Computed values

Formula  Case  Functional  Remark  Result
gas-phase protolysis MoCp2Cl2 + CH3OH → Mo(CH3O)CpCl2 + CpH  -  transition-state theory with Eckart tunneling on PBE0-D3(BJ)//ωB97X-D3(BJ)  the same calculation in ωB97M-V missed its lab check on rates; needs a change of spin, so may be far slower; another path, which needs no crossing of spins, may set the rate  common logarithm of the limiting high-pressure second-order rate constant in cm³/(molecule·s) at 100 °C via the triplet pathway -26.4; common logarithm of the limiting high-pressure second-order rate constant in cm³/(molecule·s) at 200 °C via the triplet pathway -23.9; common logarithm of the limiting high-pressure second-order rate constant in cm³/(molecule·s) at 300 °C via the triplet pathway -22.2; common logarithm of the limiting high-pressure second-order rate constant in cm³/(molecule·s) at 400 °C via the triplet pathway -20.9
gas-phase ligand exchange MoCp2Cl2 + AlCl3 → MoCpCl3 + AlCpCl2  -  transition-state theory with Eckart tunneling on PBE0-D3(BJ)//ωB97X-D3(BJ)  not checked against measurements; one step's saddle wasn't found in DFT; needs a change of spin, so may be far slower; another path, which needs no crossing of spins, may set the rate; the pair may be trapped as a complex  common logarithm of the limiting high-pressure second-order rate constant in cm³/(molecule·s) at 100 °C via the triplet pathway -20.5; common logarithm of the limiting high-pressure second-order rate constant in cm³/(molecule·s) at 200 °C via the triplet pathway -19.3; common logarithm of the limiting high-pressure second-order rate constant in cm³/(molecule·s) at 300 °C via the triplet pathway -18.5; common logarithm of the limiting high-pressure second-order rate constant in cm³/(molecule·s) at 400 °C via the triplet pathway -17.9
the gas-phase protolysis WCl2F4 + HCl → WCl3F3 + HF  -  transition-state theory with Eckart tunneling on CCSD(T)//ωB97X-D3(BJ)  the same calculation in ωB97M-V missed its lab check on rates; its basis overbinds saddles with such heavy atoms, so the barrier is probably too low  log10 k_HPL at 100 °C (k in cm³/molecule/s) -28.0; log10 k_HPL at 200 °C (k in cm³/molecule/s) -24.9; log10 k_HPL at 300 °C (k in cm³/molecule/s) -22.8; log10 k_HPL at 400 °C (k in cm³/molecule/s) -21.3
gas-phase abstraction Ir(acac)3 + CH3 → Ir(CH3C(O)CHC(CH2)O)(acac)2 + CH4  acac: acetylacetonate  transition-state theory with Eckart tunneling on r2SCAN-D4//ωB97X-D3(BJ)  not checked against measurements  log10 k_HPL at 100 °C (k in cm³/molecule/s) -15.4; log10 k_HPL at 200 °C (k in cm³/molecule/s) -15.0; log10 k_HPL at 300 °C (k in cm³/molecule/s) -14.6; log10 k_HPL at 400 °C (k in cm³/molecule/s) -14.3